* amorphous As35In17Se48: r2SCAN+rVV10 (remark: a learned potential made the glass) mass density (ρ) 5.002 g cm⁻³, modulus of elasticity in tension 25.415 GPa, average coordination number 3.073, bond length (mean) 2.579 angstrom, energy of formation -0.224 eV/atom
* amorphous Mo38Ni10Ta52: DFT (r2SCAN) (remark: a learned potential made the glass; some cells are partly ordered) mass density (ρ) 13.5 g cm⁻³
* amorphous As18P9Se52Te21: r2SCAN+rVV10 (remark: a learned potential made the glass) mass density (ρ) 4.60 g cm⁻³
* amorphous Al2O3-HfO2-SiO2 (38.2 mol% HfO2 and 9.2 mol% SiO2, balance Al2O3): r2SCAN+rVV10 (remark: a learned potential made the glass) mass density (ρ) 5.107 g cm⁻³, modulus of elasticity in tension 151.786 GPa, ⟨CN_cation⟩ 5.093, bond length (mean) 1.903 angstrom, energy of formation -3.341 eV/atom
* amorphous P2O5/B2O3/Al2O3-doped SiO2 (6.3 mol% P2O5, 4.6 mol% B2O3 and 4 mol% Al2O3): r2SCAN+rVV10 (remark: a learned potential made the glass) mass density (ρ) 2.278 g cm⁻³, modulus of elasticity in tension 63.084 GPa, ⟨CN_cation⟩ 3.935, bond length (mean) 1.606 angstrom, energy of formation -2.856 eV/atom
* amorphous In2O3-Al2O3-SiO2-SnO2 (17.9 mol% Al2O3, 10.7 mol% SiO2 and 10.7 mol% SnO2, balance In2O3): r2SCAN+rVV10 (remark: a learned potential made the glass) mass density (ρ) 5.98 g cm⁻³
* amorphous Sb21Ga20Se49Te10: r2SCAN+rVV10 (remark: a learned potential made the glass) mass density (ρ) 5.069 g cm⁻³, modulus of elasticity in tension 24.693 GPa, average coordination number 2.880, bond length (mean) 2.573 angstrom, energy of formation -0.359 eV/atom
* amorphous Ni85B9P6: DFT (r2SCAN) (remark: a learned potential made the glass) mass density (ρ) 8.514 g cm⁻³, average coordination number 11.967, bond length (mean) 2.419 angstrom, energy of formation -0.048 eV/atom
* amorphous Ge35Sb21Se44: r2SCAN+rVV10 (remark: a learned potential made the glass) mass density (ρ) 5.005 g cm⁻³, modulus of elasticity in tension 27.501 GPa, average coordination number 2.963, bond length (mean) 2.554 angstrom, energy of formation -0.081 eV/atom
* amorphous Al62Ti38 oxide: r2SCAN+rVV10 (remark: a learned potential made the glass) mass density (ρ) 3.569 g cm⁻³, modulus of elasticity in tension 153.197 GPa, ⟨CN_cation⟩ 5.099, bond length (mean) 1.876 angstrom, energy of formation -3.254 eV/atom
* amorphous W0.6B0.2N0.2: DFT (r2SCAN) (remark: a learned potential made the glass) mass density (ρ) 15.4 g cm⁻³
* amorphous Al0.55Hf0.45OxNy (N/(N+O) = 0.24): r2SCAN+rVV10 (remark: a learned potential made the glass) mass density (ρ) 6.658 g cm⁻³, modulus of elasticity in tension 164.247 GPa, ⟨CN_cation⟩ 5.080, bond length (mean) 1.981 angstrom, energy of formation -2.938 eV/atom